PdAuCu2In8 (I4/mmm) by MS-PBEl -> N(E) within ~0.4 eV of EF 0.356 states/eV per atom
CoNi8CuSn2 (P3m1) by mBEEF -> N(E) within ~0.4 eV of EF 0.763 states/eV per atom, spin polarization P close to the Fermi level -38.42 %, highest spin magnetic moment among all atomic sites 2.080 μ_B
Pt4Cu3AgSb8 (P-3m1) by vdW-DF2 -> N(E) within ~0.4 eV of EF 0.382 states/eV per atom
AgPAsN (C2), C2 ordered phase, 50% dissimilar pairs by LAK (remark: doubtful: the cells may differ in a second way, such as a distortion that only some of them made, so their differences needn't come from the stated change) -> N(E) within ~0.4 eV of EF 0.219 states/eV per atom
Ba2SrY3Ag3Sn3 (Imm2), (100) in-plane biaxial strain of +2% by LDA -> N(E) within ~0.4 eV of EF 0.588 states/eV per atom
Sb4S3 (R-3m), -1.5% biaxial strain in the (0001) plane, other dimensions held by r2SCAN+D3(BJ) -> N(E) within ~0.4 eV of EF 0.104 states/eV per atom, E_strained − E_unstrained 5.052 meV atom⁻¹, direction-averaged in-plane stress σip (positive for tension) -2.085 GPa
TiSn2NbSe8 (P3m1), constrained to the TiSn2NbS8 lattice by rVV10 -> N(E) within ~0.4 eV of EF 0.354 states/eV per atom, Hill-averaged shear modulus GH 33.46 GPa, modulus of elasticity (Hill average) 87.75 GPa, elastic stiffness coefficient c11 152.0 GPa, elastic stiffness coefficient c12 52.84 GPa, elastic stiffness coefficient c13 47.99 GPa
Rh5CuAl6 (Cmmm) by PBEsol -> N(E) within ~0.4 eV of EF 0.385 states/eV per atom, Hill-averaged shear modulus GH 66.40 GPa, modulus of elasticity (Hill average) 179.1 GPa, νH 0.348, longitudinal sound velocity vl (polycrystalline) 6.048 km/s, isotropic aggregate VS 2.917 km/s
Hf2ZrSnTe6S2 (P2/m) by rev-vdW-DF2 -> N(E) within ~0.4 eV of EF 0.353 states/eV per atom
C4N5S3 (P-1) by r2SCAN-L -> N(E) within ~0.4 eV of EF 0.189 states/eV per atom
SrRh2SiGe (Fmm2), Fmm2 atomic arrangement by PBEsol -> N(E) within ~0.4 eV of EF 0.351 states/eV per atom, energy relative to the ordered I4mm structure -0.414 meV atom⁻¹
Cr6FePt5 (Immm) by PBEsol (remark: doubtful) -> N(E) within ~0.4 eV of EF 0.995 states/eV per atom, spin polarization P close to the Fermi level 22.55 %, highest spin magnetic moment among all atomic sites 1.705 μ_B
Fe3CoPd2Ni6 (P4mm), (110) in-plane biaxial strain of +0.5% by HSEsol -> N(E) within ~0.4 eV of EF 0.275 states/eV per atom, spin polarization P close to the Fermi level -23.64 %, highest spin magnetic moment among all atomic sites 3.566 μ_B
AlB2-type manganese diboride, sheared by +1.12% between the [1-100] and [0001] axes by r²SCAN -> N(E) within ~0.4 eV of EF 0.144 states/eV per atom, E_strained − E_unstrained 0.393 meV atom⁻¹, σ_shear 1.412 GPa
Ti4CoNi3Si4 (Pm) by r2SCAN+rVV10 -> N(E) within ~0.4 eV of EF 0.610 states/eV per atom
BaSrRu2Rh4In8 (P2/m) by r²SCAN -> N(E) within ~0.4 eV of EF 0.554 states/eV per atom
CrPt9Ag2 (P4/mmm), spin-polarized, FM by LDA -> N(E) within ~0.4 eV of EF 1.070 states/eV per atom, spin polarization P close to the Fermi level 17.02 %, highest spin magnetic moment among all atomic sites 2.144 μ_B
HfZr2TiN4 (C2) by r²SCAN -> N(E) within ~0.4 eV of EF 0.353 states/eV per atom, energy relative to the ordered Pmmm structure -6.847 meV atom⁻¹
TaNbW2Si4C8 (Cm) by MGGAC -> N(E) within ~0.4 eV of EF 0.304 states/eV per atom
Fe2PdPtTe8 (C2/m) by optB86b-vdW -> N(E) within ~0.4 eV of EF 0.727 states/eV per atom, spin polarization P close to the Fermi level -33.44 %, highest spin magnetic moment among all atomic sites 0.772 μ_B
BaTl2O4 (Cmcm), +1% strain applied along the [001] axis by PBEsol -> N(E) within ~0.4 eV of EF 0.244 states/eV per atom, E_strained − E_unstrained 0.430 meV atom⁻¹, tension-positive uniaxial stress 0.930 GPa
Ba2CoB2O6 (R-3m), (0001) in-plane biaxial strain of +2.4% by PBEsol (remark: doubtful: the average over energy may be far from the value at the Fermi level itself, and can even change the other way) -> N(E) within ~0.4 eV of EF 0.328 states/eV per atom
SrCaNb2O6 (Pmn2_1), +2.25% strain along the [010] axis, no transverse cell relaxation by WC -> N(E) within ~0.4 eV of EF 0.304 states/eV per atom
Zr3ScS4 (Pm-3m) by optPBE-vdW -> N(E) within ~0.4 eV of EF 0.700 states/eV per atom